First-principles data

r2SCAN+rVV10 gives an Al (110)/GdTaO4 (001) stack, coincidence cell 2 (remark: this method failed a lab check: work of separation) an interface separation energy of 1.05 J/m2.
r2SCAN meta-GGA predicts that GaAuCa (Pnma, orthorhombic) has a B_0 of 72 GPa.
HSE06 + spin-orbit coupling predicts that the In0.625Al0.3125Ga0.0625As/In0.3125Ga0.6875As0.25P0.75 heterojunction on a (001) In0.375Al0.625As substrate has a conduction-band edge of In0.3125Ga0.6875As0.25P0.75 above that of In0.625Al0.3125Ga0.0625As of 0.184 eV, a valence-band edge of In0.625Al0.3125Ga0.0625As above that of In0.3125Ga0.6875As0.25P0.75 of 0.0596 eV, a calculated E_g(In0.625Al0.3125Ga0.0625As) of 1.05 eV and a calculated E_g(In0.3125Ga0.6875As0.25P0.75) of 1.29 eV.
r2SCAN+rVV10 with HSE06 band edges gives CaSc2O4 (100) grown on GaS (0001) a valence-band edge of CaSc2O4 above that of GaS of 0.619 eV and a conduction-band edge of CaSc2O4 above that of GaS of 3.54 eV.
r2SCAN+rVV10 predicts that a Hf (0001)/LaRh (010) stack has an interface separation energy of 2.68 J/m2, a shortest film–substrate distance of 2.57 Å and a work function of Hf minus that of LaRh of 1.90 eV.
r2SCAN with hybrid band edges predicts that Al0.5Ta0.5O1.22N0.52/4H-SiC (remark: a learned potential made the glass) has a valence band offset (barrier for holes) of 1.48 eV.
r2SCAN+rVV10 gives a hexagonal Co (10-10)/tetragonal BaTiO3 (100) stack (remark: this method failed a lab check: work of separation) an interface separation energy of 1.93 J/m2.
r2SCAN+rVV10 with HSE06 band edges gives NiS (10-11)/CaGa4O7 (100) (remark: this method failed a lab check: a barrier's change between two metals on one substrate) a Schottky barrier height for electrons of 2.08 eV and a Schottky barrier height for holes of 2.41 eV.
r2SCAN+rVV10 with HSE06 band edges gives rhombohedral MoS2 (0001) grown on HfS2 (0001) a valence-band edge of MoS2 above that of HfS2 of 1.13 eV and a conduction-band edge of MoS2 above that of HfS2 of 0.690 eV.
r2SCAN+rVV10 with HSE06 band edges predicts that Ti5Si3 (10-10)/Si2N2O (110) (remark: this method failed a lab check: a barrier's change between two metals on one substrate) has a Schottky barrier height for electrons of 2.97 eV and a Schottky barrier height for holes of 3.68 eV.
r2SCAN+rVV10 predicts that P-62m SrP(10-10) on F-43m CdS(110) has an interface separation energy of 1.03 J/m2, a shortest film–substrate distance of 2.53 Å and an interface dipole of -1.42 eV.
r2SCAN+rVV10 with HSE06 band edges gives hexagonal BN (0001) grown on Gd3NbO7 (111) (remark: 4f levels left out) a valence-band edge of BN above that of Gd3NbO7 of 0.0368 eV and a conduction-band edge of BN above that of Gd3NbO7 of 1.29 eV.
r2SCAN+rVV10 gives an In4Sn3O12 (01-1)/MgF2 (110) stack an interface separation energy of 0.917 J/m2, a shortest film–substrate distance of 2.04 Å and an interface dipole of -0.518 eV.
r2SCAN+rVV10 predicts that a bcc W (100)/TaON (11-1) stack has a shortest film–substrate distance of 2.00 Å and an interface dipole of -0.596 eV.
r2SCAN meta-GGA gives Ga6NbZr (P4/mmm, tetragonal) a B_0 of 122 GPa.
r2SCAN+rVV10 with HSE06 band edges gives Mg4Ta2O9 (0001) grown on MgS (100) a valence-band edge of Mg4Ta2O9 above that of MgS of -1.36 eV and a conduction-band edge of Mg4Ta2O9 above that of MgS of 0.689 eV.
HSE06 + spin-orbit coupling gives InAs0.8125Sb0.1875/InAs on GaSb(001) a conduction-band edge of InAs above that of InAs0.8125Sb0.1875 of -0.0589 eV, a valence-band edge of InAs0.8125Sb0.1875 above that of InAs of 0.211 eV, a calculated E_g(InAs0.8125Sb0.1875) of 0.111 eV and a calculated E_g(InAs) of 0.263 eV.
r2SCAN+rVV10 gives P63/mmc C(0001) on Fm-3m CaF2(111) (remark: this method failed a lab check: work of separation) an interface separation energy of 0.265 J/m2.
r2SCAN+rVV10 predicts that a MoP2 (010)/Nb2B3 (010) stack has an interface separation energy of 3.19 J/m2, a shortest film–substrate distance of 2.34 Å and a work function of MoP2 minus that of Nb2B3 of 0.771 eV.
r2SCAN+rVV10 gives a RuAl (110)/Sb2Te3 (0001) stack (remark: this method failed a lab check: work of separation) an interface separation energy of 1.43 J/m2.
r2SCAN+rVV10 gives R-3m NaLuS2(0001) on F-43m BAs(111)B an interface separation energy of 0.354 J/m2 and a shortest film–substrate distance of 2.83 Å.
r2SCAN+rVV10 with HSE06 band edges gives TlI (001) grown on GaAs (110) a valence-band edge of TlI above that of GaAs of -1.27 eV and a conduction-band edge of TlI above that of GaAs of -0.328 eV.
r2SCAN+rVV10 gives a LaFeO3 (100)/Li2S (110) stack an interface separation energy of 1.41 J/m2, a shortest film–substrate distance of 1.92 Å and an interface dipole of -0.588 eV.
r2SCAN+rVV10 predicts that a Ni2Si (100)/Ru (10-11) stack has an interface separation energy of 4.58 J/m2, a shortest film–substrate distance of 2.28 Å and a work function of Ni2Si minus that of Ru of -0.410 eV.
r2SCAN+rVV10 gives I41/amd Sn(110) on Pm-3m HfRu(111), fit 4 an interface separation energy of 4.08 J/m2, a shortest film–substrate distance of 2.74 Å and a work function of Sn minus that of HfRu of 0.243 eV.
r2SCAN+rVV10 with HSE06 band edges gives FeAs2 (010) grown on ZrSe3 (001) a valence-band edge of FeAs2 above that of ZrSe3 of -0.0798 eV and a conduction-band edge of FeAs2 above that of ZrSe3 of 0.297 eV.
r2SCAN+rVV10 predicts that a Cr3Si (100)/ScNi2 (100) stack has an interface separation energy of 4.24 J/m2, a shortest film–substrate distance of 2.22 Å and a work function of Cr3Si minus that of ScNi2 of -0.276 eV.
r2SCAN+rVV10 with HSE06 band edges gives P-3m1 CaZn2P2(0001) on F-43m AlP(111)B, fit 2 a valence-band edge of CaZn2P2 above that of AlP of 1.71 eV and a conduction-band edge of CaZn2P2 above that of AlP of 0.940 eV.
r2SCAN+rVV10 predicts that a TbNiSb (110)/Mg2Si (110) stack has an interface separation energy of 1.94 J/m2, a shortest film–substrate distance of 2.31 Å and an interface dipole of -0.0697 eV.
r2SCAN+rVV10 gives a TiN (100)/AgAlTe2 (110) stack a shortest film–substrate distance of 1.92 Å and an interface dipole of -1.82 eV.
HSE06 + spin-orbit coupling gives the In0.3125Al0.375Ga0.3125As/In0.25Ga0.75As0.8125P0.1875 heterojunction on a (001) GaAs substrate a conduction-band edge of In0.25Ga0.75As0.8125P0.1875 above that of In0.3125Al0.375Ga0.3125As of -0.191 eV, a valence-band edge of In0.3125Al0.375Ga0.3125As above that of In0.25Ga0.75As0.8125P0.1875 of -0.0891 eV, a calculated E_g(In0.3125Al0.375Ga0.3125As) of 1.45 eV and a calculated E_g(In0.25Ga0.75As0.8125P0.1875) of 1.17 eV.
r2SCAN+rVV10 with HSE06 band edges gives SrSn (010)/ZrMo2O8 (001) (remark: this method failed a lab check: a barrier's change between two metals on one substrate) a Schottky barrier height for electrons of 0.399 eV and a Schottky barrier height for holes of 3.93 eV.